Within ωB97M-V/SMD//B3LYP-D4, the aqueous cleavage of the Si-Br bond of SiH3-Br by HF (3 further explicit waters, etchant at 1 mol/L, associative path) (remark: this method missed its lab check; no saddle was found, so a constrained structure stands in for it) is found to have an electronic energy ΔE of the second TS (rupture of the Si–Br bond) measured from the separated reactants of -25.3 kJ/mol.

Si–Ge bond cleavage in Si(GeH3)3-GeH3 (a cluster model of SiGe) by HF in aqueous solution (3 added explicit waters, c(etchant) = 1 mol/L, along the associative path) was studied in ωB97M-V/SMD//B3LYP-D4 (remark: this method missed its lab check; no saddle was found, so a constrained structure stands in for it), where its electronic energy ΔE of the second TS (rupture of the Si–Ge bond) measured from the separated reactants equals 71.3 kJ/mol.

Within ωB97M-V/SMD//B3LYP-D4, Ge–H bond oxidation in Ge(GeH3)2F-H (germanium cluster model) by aqueous peracetic acid (PAA) (stepwise oxidation mechanism, 3 additional explicit waters, etchant concentration 1 mol/L) (remark: this method missed its lab check; probably too high, as this functional overestimates saddles with a long O-O bond) is found to have an electronic energy of the second transition state relative to the separated reactants (Ge-O forms, H-O forms, Ge-H breaks, Ge-O breaks and O-O breaks) of 75.2 kJ/mol.

HF2⁻-mediated Si–Ge bond scission in the SiGe model cluster SiH(GeH3)(SiH3)-GeH3 in water (3 added explicit waters, c(etchant) = 1 mol/L, along the associative path) was studied in ωB97M-V/SMD//B3LYP-D4 (remark: this method missed its lab check; no saddle was found, so a constrained structure stands in for it), where its electronic energy ΔE of the second TS (rupture of the Si–Ge bond) measured from the separated reactants equals 40.6 kJ/mol.

aqueous Si-O bond rupture in the Si(NHSiH3)(OSiH3)(OH)-OSiH3 cluster model of Si oxynitride with HF2⁻ as the etching species (3 added explicit waters, c(etchant) = 1 mol/L, along the associative path) was studied in ωB97M-V/SMD//B3LYP-D4 (remark: this method missed its lab check; the vibrations don't confirm a saddle), where its electronic energy of the second transition state (hydrogen transfer) with respect to the isolated reactants equals -44.7 kJ/mol.

Within ωB97M-V/SMD//B3LYP-D4, the aqueous cleavage of the Sc-N bond of Sc(OH)2(H2O)-NHSc(OH)2(H2O) (a cluster model of ScN) by HF with H3O⁺ (3 further explicit waters, etchant at 1 mol/L, its parts already together, a path on which the metal first binds the new group) (remark: this method missed its lab check; no saddle was found, so a constrained structure stands in for it; includes the metal's uptake of water; the metal may hold too few waters; forms with a further bridge, which can be much lower, were left out) is found to have an electronic energy ΔE of the second TS (rupture of the Sc–N bond) measured from the separated reactants of -213.1 kJ/mol.

Within ωB97M-V/SMD//B3LYP-D4, Ga–O bond scission in Ga(OH)2(H2O)–OSn(OH)3 (cluster model of In-, Ga-, Zn- or Sn-based oxides like IGZO or ITO) by HCl in water (microsolvated by 3 additional H2O, c(preassociated etchant) = 1 mol/L, entering ligand first adds to the metal center) (remark: this method missed its lab check; the vibrations don't confirm a saddle; includes the metal's uptake of water; the metal may hold too few waters; forms with a further bridge, which can be much lower, were left out) is found to have an electronic energy ΔE of the second TS (rupture of the Ga–O bond) measured from the separated reactants of -150.8 kJ/mol.

the aqueous cleavage of the Si-Ge bond of SiH2(GeH3)-GeH3 (a cluster model of SiGe) by F⁻ (3 further explicit waters, etchant at 1 mol/L, associative path) was studied in ωB97M-V/SMD//B3LYP-D4 (remark: this method missed its lab check; no saddle was found, so a constrained structure stands in for it), where its electronic energy ΔE of the second TS (rupture of the Si–Ge bond) measured from the separated reactants equals 12.8 kJ/mol and its relative electronic energy of TS3 (Si–O bond forming, separated reactants = 0) equals 16.0 kJ/mol.